## GeSb2Se2Te2 in R3m, sheet, 2 layers
DFT-LDA results
remark: doubtful
work function φ: 5.83 eV

## (001)-oriented tetragonal scheelite BiVO4 surface, film thickness 11.6 Å
BLYP results
conduction band minimum below the vacuum level: 4.89 eV

## AlN, (110) film, about 11 Å thick, with Sc for the outermost Al
rSCAN results
conduction band minimum below the vacuum level: 1.79 eV

## Bi2Se3O10 in C2/c
HSE03 results
calculated max. energy gap near E_F: 4.477 eV
calculated E_gap (HOMO-LUMO): 4.477 eV

## (0001)-oriented hcp Rh surface in P6_3/mmc, film thickness 8.8 Å
GGA-PBE results
work function φ: 5.22 eV
observed: Rh (Fm-3m): work function = 4.6 eV (photoelectric)

## (001)-oriented monoclinic Hf1 O4 V1 surface in P2_1, film thickness 5.0 Å
GGA-PBEsol results
average nearest-neighbor distance: 1.929 angstrom
z_max − z_min of the slab's atomic positions: 4.346 angstrom
shortest interatomic distance d_min: 1.892 angstrom

## trigonal Hf1 S1 Se1 in P3m1, 2D form, 3-layer stack
DFT-LDA results
conduction-band effective mass: 0.36 mₑ

## (100)-oriented monoclinic Hf1 N3 Nb1 Zr1 surface in P2_1/m, film thickness 16.7 Å
GGA-PBE results
average nearest-neighbor distance: 2.179 angstrom
z_max − z_min of the slab's atomic positions: 15.41 angstrom
shortest interatomic distance d_min: 2.031 angstrom

## In2Ga2SeS3, sheet
PBEsol+D3 results
remark: doubtful: it includes the strain energy of another functional's geometry
formation energy: -0.56 eV atom⁻¹

## monoclinic ordered Sn0.5Si0.5Ge2N4 in Pm
GGA-PBEsol results
conduction-band effective mass: 0.26 mₑ

## monoclinic Al4 As5 B1 in Cm, Ti_Al (site 3 of 4), on 1 of 12 sublattice sites
GGA-PBEsol results
remark: doubtful: the moment doesn't fit the electron count, so bands are partly filled on this k-mesh
net spin magnetization integrated over the cell: 0.875 μ_B
largest atomic spin magnetic moment: 0.599 μ_B

## rhombohedral ordered Ge0.9Si0.1 in R3m, V_Ge^× (site 2 of 9), 30-atom host supercell, Si-rich regime
PET-MAD-S 1.6 (machine-learned potential) results
formation energy E_f: 2.69 eV

## (110)-oriented zinc-blende CdTe surface in F-43m, film thickness 11.6 Å
HSE results
calculated lowest direct band-gap energy E_dir: 2.144 eV
observed: CdTe (F-43m): band gap = 1.4 eV (p-type electrode)

## (010)-oriented monoclinic Bi3 Sb1 Se1 Te5 surface in Cm, film thickness 4.3 Å
GGA-PBEsol results
average nearest-neighbor distance: 2.777 angstrom
z_max − z_min of the slab's atomic positions: 3.948 angstrom
shortest interatomic distance d_min: 2.569 angstrom

## tetragonal Ce1 Cu2 Ge1 Si1 in I4mm
GGA-PBE results
formation energy: -0.53 eV atom⁻¹

## tetragonal Mo1 N1 Ta1 in P4/nmm, C_N, on 1 of 8 sublattice sites
r²SCAN results
unit-cell edge length a: 3.089 angstrom
lattice constant c: 7.818 angstrom
doped-site bond distance d_avg, averaged over the 6 nearest neighbours: 2.192 angstrom
relative variation of the volume per atom: 0.382 %